Task: estimate the r²SCAN, harmonic result for Na23Sb7S32 [C2, monoclinic].
Answer: r2SCAN frequency of the lowest optical mode at Γ (negative values denote imaginary frequencies) 20 1/cm, highest zone-centre mode frequency from r²SCAN, neglecting LO–TO splitting 490 1/cm, lowest wavenumber of the cell-doubling phonons calculated with r2SCAN (negative if imaginary) 11 1/cm and ω_max (r2SCAN) 490 1/cm

Task: estimate the r²SCAN, harmonic result for ZnH(OH) [P213].
Answer: r2SCAN frequency of the lowest optical mode at Γ (negative values denote imaginary frequencies) 81 1/cm, highest zone-centre mode frequency from r²SCAN, neglecting LO–TO splitting 3633 1/cm, lowest wavenumber of the cell-doubling phonons calculated with r2SCAN (negative if imaginary) 52 1/cm, r2SCAN imaginary soft-mode frequency (most negative value, 0 if none) 0 1/cm, ω_max (r2SCAN) 3635 1/cm and average phonon frequency (r2SCAN) 803 1/cm

Q: What does r²SCAN, harmonic give for Sc3BiAs [Pnma]?
A: The r2SCAN frequency of the lowest optical mode at Γ (negative values denote imaginary frequencies) is 61 1/cm, the highest zone-centre mode frequency from r²SCAN, neglecting LO–TO splitting is 243 1/cm, the lowest wavenumber of the cell-doubling phonons calculated with r2SCAN (negative if imaginary) is 40 1/cm, the r2SCAN imaginary soft-mode frequency (most negative value, 0 if none) is 0 1/cm, the ω_max (r2SCAN) is 245 1/cm and the average phonon frequency (r2SCAN) is 158 1/cm.

Task: estimate the r²SCAN, harmonic result for Ni2BeSi [P21].
Answer: r2SCAN frequency of the lowest optical mode at Γ (negative values denote imaginary frequencies) 179 1/cm, highest zone-centre mode frequency from r²SCAN, neglecting LO–TO splitting 530 1/cm, lowest wavenumber of the cell-doubling phonons calculated with r2SCAN (negative if imaginary) 125 1/cm, r2SCAN imaginary soft-mode frequency (most negative value, 0 if none) 0 1/cm, ω_max (r2SCAN) 546 1/cm and average phonon frequency (r2SCAN) 303 1/cm

Task: estimate the r²SCAN, harmonic result for Co3MgB2 [P6/mmm, hexagonal].
Answer: r2SCAN frequency of the lowest optical mode at Γ (negative values denote imaginary frequencies) 121 1/cm, highest zone-centre mode frequency from r²SCAN, neglecting LO–TO splitting 698 1/cm, lowest wavenumber of the cell-doubling phonons calculated with r2SCAN (negative if imaginary) 70 1/cm, r2SCAN imaginary soft-mode frequency (most negative value, 0 if none) 0 1/cm, ω_max (r2SCAN) 759 1/cm and average phonon frequency (r2SCAN) 344 1/cm

Q: What does r²SCAN, harmonic give for MgThSbN [P4/nmm, tetragonal]?
A: The r2SCAN frequency of the lowest optical mode at Γ (negative values denote imaginary frequencies) is 49 1/cm, the highest zone-centre mode frequency from r²SCAN, neglecting LO–TO splitting is 488 1/cm, the lowest wavenumber of the cell-doubling phonons calculated with r2SCAN (negative if imaginary) is 26 1/cm, the r2SCAN imaginary soft-mode frequency (most negative value, 0 if none) is 0 1/cm, the ω_max (r2SCAN) is 602 1/cm and the average phonon frequency (r2SCAN) is 220 1/cm.

Q: What does r²SCAN, harmonic give for MoGeSi [Pnma, orthorhombic]?
A: The r2SCAN frequency of the lowest optical mode at Γ (negative values denote imaginary frequencies) is 147 1/cm, the highest zone-centre mode frequency from r²SCAN, neglecting LO–TO splitting is 387 1/cm, the lowest wavenumber of the cell-doubling phonons calculated with r2SCAN (negative if imaginary) is 94 1/cm, the r2SCAN imaginary soft-mode frequency (most negative value, 0 if none) is 0 1/cm, the ω_max (r2SCAN) is 393 1/cm and the average phonon frequency (r2SCAN) is 238 1/cm.

Task: estimate the r²SCAN, harmonic result for TiTh2La2N5 [Immm, orthorhombic].
Answer: r2SCAN frequency of the lowest optical mode at Γ (negative values denote imaginary frequencies) 67 1/cm, highest zone-centre mode frequency from r²SCAN, neglecting LO–TO splitting 644 1/cm, lowest wavenumber of the cell-doubling phonons calculated with r2SCAN (negative if imaginary) 34 1/cm, r2SCAN imaginary soft-mode frequency (most negative value, 0 if none) 0 1/cm, ω_max (r2SCAN) 829 1/cm and average phonon frequency (r2SCAN) 254 1/cm

Q: What does r²SCAN, harmonic give for Mg4Sr9Sb9 [Pbam, orthorhombic]?
A: The r2SCAN frequency of the lowest optical mode at Γ (negative values denote imaginary frequencies) is 23 1/cm, the highest zone-centre mode frequency from r²SCAN, neglecting LO–TO splitting is 258 1/cm, the lowest wavenumber of the cell-doubling phonons calculated with r2SCAN (negative if imaginary) is 14 1/cm, the r2SCAN imaginary soft-mode frequency (most negative value, 0 if none) is 0 1/cm, the ω_max (r2SCAN) is 265 1/cm and the average phonon frequency (r2SCAN) is 117 1/cm.

Q: What does r²SCAN, harmonic give for TiO2 [C2/m]?
A: The r2SCAN frequency of the lowest optical mode at Γ (negative values denote imaginary frequencies) is 47 1/cm, the highest zone-centre mode frequency from r²SCAN, neglecting LO–TO splitting is 911 1/cm, the lowest wavenumber of the cell-doubling phonons calculated with r2SCAN (negative if imaginary) is 19 1/cm, the r2SCAN imaginary soft-mode frequency (most negative value, 0 if none) is 0 1/cm, the ω_max (r2SCAN) is 912 1/cm and the average phonon frequency (r2SCAN) is 397 1/cm.
In experiments on TiO2 (rutile, P42/mnm), the highest zone-centre phonon is 826 cm⁻¹ (B2g, highest Raman-active mode).

Task: estimate the r²SCAN+rVV10, harmonic result for K2ZnZrSe3S [Pm].
Answer: r2SCAN frequency of the lowest optical mode at Γ (negative values denote imaginary frequencies) 45 1/cm, highest zone-centre mode frequency from r²SCAN, neglecting LO–TO splitting 297 1/cm, lowest wavenumber of the cell-doubling phonons calculated with r2SCAN (negative if imaginary) 26 1/cm, r2SCAN imaginary soft-mode frequency (most negative value, 0 if none) 0 1/cm, ω_max (r2SCAN) 309 1/cm and average phonon frequency (r2SCAN) 145 1/cm

Q: What does r²SCAN+rVV10, harmonic give for Sc2Te2Se [R-3m, rhombohedral]?
A: The r2SCAN frequency of the lowest optical mode at Γ (negative values denote imaginary frequencies) is 55 1/cm, the highest zone-centre mode frequency from r²SCAN, neglecting LO–TO splitting is 271 1/cm, the lowest wavenumber of the cell-doubling phonons calculated with r2SCAN (negative if imaginary) is 19 1/cm, the r2SCAN imaginary soft-mode frequency (most negative value, 0 if none) is 0 1/cm, the ω_max (r2SCAN) is 273 1/cm and the average phonon frequency (r2SCAN) is 143 1/cm.

Task: estimate the r²SCAN+rVV10, harmonic result for CsNa2CuAg2Sb2 [C2/m].
Answer: r2SCAN frequency of the lowest optical mode at Γ (negative values denote imaginary frequencies) 46 1/cm, highest zone-centre mode frequency from r²SCAN, neglecting LO–TO splitting 241 1/cm, lowest wavenumber of the cell-doubling phonons calculated with r2SCAN (negative if imaginary) 22 1/cm, r2SCAN imaginary soft-mode frequency (most negative value, 0 if none) 0 1/cm, ω_max (r2SCAN) 245 1/cm and average phonon frequency (r2SCAN) 104 1/cm

Task: estimate the r²SCAN, harmonic result for HfGe2O6 [C2/c, monoclinic].
Answer: r2SCAN frequency of the lowest optical mode at Γ (negative values denote imaginary frequencies) 57 1/cm, highest zone-centre mode frequency from r²SCAN, neglecting LO–TO splitting 979 1/cm, lowest wavenumber of the cell-doubling phonons calculated with r2SCAN (negative if imaginary) 13 1/cm, r2SCAN imaginary soft-mode frequency (most negative value, 0 if none) 0 1/cm, ω_max (r2SCAN) 996 1/cm and average phonon frequency (r2SCAN) 404 1/cm

Task: estimate the r²SCAN, harmonic result for GaV3C [Cmcm, orthorhombic].
Answer: r2SCAN frequency of the lowest optical mode at Γ (negative values denote imaginary frequencies) 133 1/cm, highest zone-centre mode frequency from r²SCAN, neglecting LO–TO splitting 699 1/cm, lowest wavenumber of the cell-doubling phonons calculated with r2SCAN (negative if imaginary) 62 1/cm, r2SCAN imaginary soft-mode frequency (most negative value, 0 if none) 0 1/cm, ω_max (r2SCAN) 699 1/cm and average phonon frequency (r2SCAN) 317 1/cm

Task: estimate the r²SCAN, harmonic result for InBO3 [P-62c, hexagonal].
Answer: r2SCAN frequency of the lowest optical mode at Γ (negative values denote imaginary frequencies) -79 1/cm, highest zone-centre mode frequency from r²SCAN, neglecting LO–TO splitting 1265 1/cm, lowest wavenumber of the cell-doubling phonons calculated with r2SCAN (negative if imaginary) -18 1/cm, r2SCAN imaginary soft-mode frequency (most negative value, 0 if none) -79 1/cm and ω_max (r2SCAN) 1395 1/cm

Task: estimate the r²SCAN, harmonic result for AuTaTiB [Cmcm, orthorhombic].
Answer: r2SCAN frequency of the lowest optical mode at Γ (negative values denote imaginary frequencies) 84 1/cm, highest zone-centre mode frequency from r²SCAN, neglecting LO–TO splitting 577 1/cm, lowest wavenumber of the cell-doubling phonons calculated with r2SCAN (negative if imaginary) 49 1/cm, r2SCAN imaginary soft-mode frequency (most negative value, 0 if none) 0 1/cm, ω_max (r2SCAN) 628 1/cm and average phonon frequency (r2SCAN) 266 1/cm

Q: What does r²SCAN, harmonic give for Pd5Ca [P6/mmm, hexagonal]?
A: The r2SCAN frequency of the lowest optical mode at Γ (negative values denote imaginary frequencies) is 52 1/cm, the highest zone-centre mode frequency from r²SCAN, neglecting LO–TO splitting is 273 1/cm, the lowest wavenumber of the cell-doubling phonons calculated with r2SCAN (negative if imaginary) is 31 1/cm, the r2SCAN imaginary soft-mode frequency (most negative value, 0 if none) is 0 1/cm, the ω_max (r2SCAN) is 290 1/cm and the average phonon frequency (r2SCAN) is 137 1/cm.

Q: What does r²SCAN, harmonic give for In8Ge6BPO28 [Cm]?
A: The r2SCAN frequency of the lowest optical mode at Γ (negative values denote imaginary frequencies) is 36 1/cm, the highest zone-centre mode frequency from r²SCAN, neglecting LO–TO splitting is 1176 1/cm, the lowest wavenumber of the cell-doubling phonons calculated with r2SCAN (negative if imaginary) is 42 1/cm, the r2SCAN imaginary soft-mode frequency (most negative value, 0 if none) is 0 1/cm, the ω_max (r2SCAN) is 1189 1/cm and the average phonon frequency (r2SCAN) is 407 1/cm.

Q: What does r²SCAN, harmonic give for NbTiN2 [R-3m, rhombohedral]?
A: The r2SCAN frequency of the lowest optical mode at Γ (negative values denote imaginary frequencies) is 126 1/cm, the highest zone-centre mode frequency from r²SCAN, neglecting LO–TO splitting is 548 1/cm, the lowest wavenumber of the cell-doubling phonons calculated with r2SCAN (negative if imaginary) is -201 1/cm, the r2SCAN imaginary soft-mode frequency (most negative value, 0 if none) is -201 1/cm and the ω_max (r2SCAN) is 583 1/cm.

Q: What does r²SCAN+rVV10, harmonic give for InScSe2 [P63/mmc, hexagonal]?
A: The r2SCAN frequency of the lowest optical mode at Γ (negative values denote imaginary frequencies) is 38 1/cm, the highest zone-centre mode frequency from r²SCAN, neglecting LO–TO splitting is 299 1/cm, the lowest wavenumber of the cell-doubling phonons calculated with r2SCAN (negative if imaginary) is 17 1/cm, the r2SCAN imaginary soft-mode frequency (most negative value, 0 if none) is 0 1/cm, the ω_max (r2SCAN) is 300 1/cm and the average phonon frequency (r2SCAN) is 126 1/cm.

Q: What does r²SCAN+rVV10, harmonic give for Bi4TiBa4 [P42/nmc, tetragonal]?
A: The r2SCAN frequency of the lowest optical mode at Γ (negative values denote imaginary frequencies) is 22 1/cm, the highest zone-centre mode frequency from r²SCAN, neglecting LO–TO splitting is 241 1/cm, the lowest wavenumber of the cell-doubling phonons calculated with r2SCAN (negative if imaginary) is 21 1/cm, the r2SCAN imaginary soft-mode frequency (most negative value, 0 if none) is 0 1/cm, the ω_max (r2SCAN) is 245 1/cm and the average phonon frequency (r2SCAN) is 87 1/cm.

Task: estimate the r²SCAN+rVV10, harmonic result for Ti6Sc13RbS32 [P2/m, monoclinic].
Answer: r2SCAN frequency of the lowest optical mode at Γ (negative values denote imaginary frequencies) 51 1/cm, highest zone-centre mode frequency from r²SCAN, neglecting LO–TO splitting 410 1/cm, lowest wavenumber of the cell-doubling phonons calculated with r2SCAN (negative if imaginary) 11 1/cm, r2SCAN imaginary soft-mode frequency (most negative value, 0 if none) 0 1/cm, ω_max (r2SCAN) 412 1/cm and average phonon frequency (r2SCAN) 231 1/cm

Q: What does r²SCAN, harmonic give for Mo4Nb2Hf26C19N13 [P4/mmm, tetragonal]?
A: The r2SCAN frequency of the lowest optical mode at Γ (negative values denote imaginary frequencies) is 93 1/cm, the highest zone-centre mode frequency from r²SCAN, neglecting LO–TO splitting is 739 1/cm, the lowest wavenumber of the cell-doubling phonons calculated with r2SCAN (negative if imaginary) is 62 1/cm, the r2SCAN imaginary soft-mode frequency (most negative value, 0 if none) is 0 1/cm, the ω_max (r2SCAN) is 739 1/cm and the average phonon frequency (r2SCAN) is 359 1/cm.

Task: estimate the r²SCAN+rVV10, harmonic result for Zr2RbSeS3 [Cmcm, orthorhombic].
Answer: r2SCAN frequency of the lowest optical mode at Γ (negative values denote imaginary frequencies) 24 1/cm, highest zone-centre mode frequency from r²SCAN, neglecting LO–TO splitting 318 1/cm, lowest wavenumber of the cell-doubling phonons calculated with r2SCAN (negative if imaginary) 18 1/cm, r2SCAN imaginary soft-mode frequency (most negative value, 0 if none) 0 1/cm, ω_max (r2SCAN) 332 1/cm and average phonon frequency (r2SCAN) 174 1/cm

Task: estimate the r²SCAN, harmonic result for Al8BeZn3O16 [I-42d, tetragonal].
Answer: r2SCAN frequency of the lowest optical mode at Γ (negative values denote imaginary frequencies) 156 1/cm, highest zone-centre mode frequency from r²SCAN, neglecting LO–TO splitting 811 1/cm, lowest wavenumber of the cell-doubling phonons calculated with r2SCAN (negative if imaginary) 104 1/cm, r2SCAN imaginary soft-mode frequency (most negative value, 0 if none) 0 1/cm, ω_max (r2SCAN) 858 1/cm and average phonon frequency (r2SCAN) 468 1/cm

Q: What does r²SCAN, harmonic give for NiSc2Ge6 [Cmmm, orthorhombic]?
A: The r2SCAN frequency of the lowest optical mode at Γ (negative values denote imaginary frequencies) is 78 1/cm, the highest zone-centre mode frequency from r²SCAN, neglecting LO–TO splitting is 256 1/cm, the lowest wavenumber of the cell-doubling phonons calculated with r2SCAN (negative if imaginary) is 43 1/cm, the r2SCAN imaginary soft-mode frequency (most negative value, 0 if none) is 0 1/cm, the ω_max (r2SCAN) is 267 1/cm and the average phonon frequency (r2SCAN) is 167 1/cm.

Task: estimate the r²SCAN, harmonic result for CoFeSi [Pnma, orthorhombic].
Answer: r2SCAN frequency of the lowest optical mode at Γ (negative values denote imaginary frequencies) -15 1/cm, highest zone-centre mode frequency from r²SCAN, neglecting LO–TO splitting 411 1/cm, lowest wavenumber of the cell-doubling phonons calculated with r2SCAN (negative if imaginary) 33 1/cm, r2SCAN imaginary soft-mode frequency (most negative value, 0 if none) -15 1/cm and ω_max (r2SCAN) 411 1/cm

Task: estimate the r²SCAN, harmonic result for BiY3O7 [Cmcm, orthorhombic].
Answer: r2SCAN frequency of the lowest optical mode at Γ (negative values denote imaginary frequencies) 73 1/cm, highest zone-centre mode frequency from r²SCAN, neglecting LO–TO splitting 720 1/cm, lowest wavenumber of the cell-doubling phonons calculated with r2SCAN (negative if imaginary) 61 1/cm, r2SCAN imaginary soft-mode frequency (most negative value, 0 if none) 0 1/cm, ω_max (r2SCAN) 720 1/cm and average phonon frequency (r2SCAN) 318 1/cm

Task: estimate the r²SCAN, harmonic result for HgCu2O4 [I41/a, tetragonal].
Answer: r2SCAN frequency of the lowest optical mode at Γ (negative values denote imaginary frequencies) 91 1/cm, highest zone-centre mode frequency from r²SCAN, neglecting LO–TO splitting 693 1/cm, lowest wavenumber of the cell-doubling phonons calculated with r2SCAN (negative if imaginary) 59 1/cm, r2SCAN imaginary soft-mode frequency (most negative value, 0 if none) 0 1/cm, ω_max (r2SCAN) 693 1/cm and average phonon frequency (r2SCAN) 344 1/cm

Task: estimate the r²SCAN, harmonic result for SrLaAlTiO6 [P4mm].
Answer: r2SCAN frequency of the lowest optical mode at Γ (negative values denote imaginary frequencies) 97 1/cm, highest zone-centre mode frequency from r²SCAN, neglecting LO–TO splitting 733 1/cm, lowest wavenumber of the cell-doubling phonons calculated with r2SCAN (negative if imaginary) -137 1/cm, r2SCAN imaginary soft-mode frequency (most negative value, 0 if none) -137 1/cm and ω_max (r2SCAN) 865 1/cm

Q: What does harmonic phonons (r²SCAN, with PBEsol+U's Born charges) give for CrIn14Ge6S28 [P-1, triclinic]?
A: The r2SCAN frequency of the lowest optical mode at Γ (negative values denote imaginary frequencies) is 26 1/cm, the highest zone-centre mode frequency from r²SCAN, neglecting LO–TO splitting is 337 1/cm, the lowest wavenumber of the cell-doubling phonons calculated with r2SCAN (negative if imaginary) is 21 1/cm, the r2SCAN imaginary soft-mode frequency (most negative value, 0 if none) is 0 1/cm, the ω_max (r2SCAN) is 343 1/cm and the average phonon frequency (r2SCAN) is 176 1/cm.